## ordered Ga₀.₈₇₅Al₀.₁₂₅As (space group F4̄3m, cubic), Be substitutional on Al, chemically ordered alloy, elemental reservoirs (Δμi = 0 for all species)
rev-vdW-DF2 with HSE06 band edges results
remark: not checked against measurements
formation energy with Fermi level in mid gap: 0.37 eV
most stable charge with Fermi level in mid gap: -1 e

## Ge4SeS3 (space group P-1), C on Ge's site, an ordered alloy, on the 2i site with 2 S + 1 Se neighbours at a mean 2.47 Å, with the pure elements as reservoirs
rev-vdW-DF2 with HSE06 band edges results
remark: not checked against measurements
formation energy with Fermi level in mid gap: 3.92 eV
most stable charge with Fermi level in mid gap: 0.00 e

## ferroelectric lithium tantalate (space group R3c, rhombohedral), Sr substitutional on Li, chemical potentials referenced to the elemental phases
rev-vdW-DF2 with HSE06 band edges results
remark: not checked against measurements
formation energy with Fermi level in mid gap: -1.24 eV
most stable charge with Fermi level in mid gap: 1 e

## ordered Mg₀.₅Zn₀.₅O (space group Pmc2₁, orthorhombic), B substitutional on Mg, chemically ordered alloy, elemental reservoirs (Δμi = 0 for all species)
r2SCAN with HSE06 band edges results
remark: not checked against measurements
formation energy with Fermi level in mid gap: 0.70 eV
most stable charge with Fermi level in mid gap: 1 e

## stibnite (antimony trisulfide), interstitial Pd, chemical potentials referenced to the elemental phases
HSE06 hybrid DFT results
remark: a lower state may be missing; a hybrid suits this metal reservoir poorly; not checked against measurements
formation energy with Fermi level in mid gap: 0.23 eV
most stable charge with Fermi level in mid gap: 0.00 e
formation energy with Fermi level at valence band top (charge +4): -1.77 eV
formation energy with Fermi level at valence band top (charge +2): -1.26 eV
formation energy with Fermi level at valence band top (charge 0): 0.23 eV
formation energy with Fermi level at valence band top (charge -2): 2.65 eV

## silicon carbodiimide nitride (space group Aea2, orthorhombic), interstitial Mo, chemical potentials referenced to the elemental phases
rev-vdW-DF2 with HSE06 band edges results
remark: a lower state may be missing; not checked against measurements
formation energy with Fermi level in mid gap: 2.46 eV
most stable charge with Fermi level in mid gap: 0.00 e

## tetragonal lead titanate (space group P4mm, tetragonal), Sc substitutional on Ti, chemical potentials referenced to the elemental phases
rev-vdW-DF2 with HSE06 band edges results
remark: not checked against measurements
formation energy with Fermi level in mid gap: -0.17 eV
most stable charge with Fermi level in mid gap: -1 e

## Zn2SnO4 (space group P4122), interstitial P, with the pure elements as reservoirs
r2SCAN with HSE06 band edges results
remark: a lower state may be missing; an unsure finite-size correction; not checked against measurements
formation energy with Fermi level in mid gap: -0.87 eV
most stable charge with Fermi level in mid gap: 5 e

## ordered In₀.₂₅Al₀.₇₅As (space group P4̄3m, cubic), Au substitutional on Al, chemically ordered alloy, elemental reservoirs (Δμi = 0 for all species)
rev-vdW-DF2 with HSE06 band edges results
remark: not checked against measurements
formation energy with Fermi level in mid gap: 2.37 eV
most stable charge with Fermi level in mid gap: -1 e

## BiSbTe₃ (space group P2/m, monoclinic), interstitial H, chemically ordered alloy, elemental reservoirs (Δμi = 0 for all species)
r2SCAN+rVV10 with HSE06 band edges results
remark: an unsure finite-size correction; a lower state may be missing; not checked against measurements
formation energy with Fermi level in mid gap: 0.88 eV
most stable charge with Fermi level in mid gap: 1 e

## Al₇BN₈ (space group Cm, monoclinic), Co substitutional on B, chemically ordered alloy, elemental reservoirs (Δμi = 0 for all species)
HSE06 hybrid DFT results
remark: a hybrid suits this metal reservoir poorly; not checked against measurements
formation energy with Fermi level in mid gap: 0.16 eV
most stable charge with Fermi level in mid gap: -1 e
formation energy with Fermi level at valence band top (charge +1): 0.88 eV
formation energy with Fermi level at valence band top (charge 0): 1.10 eV
formation energy with Fermi level at valence band top (charge -1): 2.69 eV
formation energy with Fermi level at valence band top (charge -2): 7.57 eV

## 3R-molybdenum disulfide, Li substitutional on Mo, chemical potentials referenced to the elemental phases
rev-vdW-DF2 with HSE06 band edges results
remark: not checked against measurements
formation energy with Fermi level in mid gap: 4.01 eV
most stable charge with Fermi level in mid gap: -1 e

## ferroelectric lithium niobate, Sc substitutional on Li, chemical potentials referenced to the elemental phases
rev-vdW-DF2 with HSE06 band edges results
remark: not checked against measurements
formation energy with Fermi level in mid gap: -4.64 eV
most stable charge with Fermi level in mid gap: 2 e

## ordered ZnSe₀.₂₅S₀.₇₅ (space group P4̄3m, cubic), Li substitutional on Zn, chemically ordered alloy, elemental reservoirs (Δμi = 0 for all species)
r2SCAN with HSE06 band edges results
remark: not checked against measurements
formation energy with Fermi level in mid gap: -0.44 eV
most stable charge with Fermi level in mid gap: -1 e

## bixbyite lanthanum oxide, Sn substitutional on La, at the 8a Wyckoff position, CN = 6 (O), d_avg = 2.45 Å, Δμi = 0 for all exchanged species, referenced to the pure elements
rev-vdW-DF2 with HSE06 band edges results
remark: not checked against measurements
formation energy with Fermi level in mid gap: 5.24 eV
most stable charge with Fermi level in mid gap: 1 e

## zircon-type ZrSiO₄, In substitutional on Si, chemical potentials referenced to the elemental phases
r2SCAN with HSE06 band edges results
remark: not converged with the cell's size; not checked against measurements
formation energy with Fermi level in mid gap: 6.67 eV
most stable charge with Fermi level in mid gap: -1 e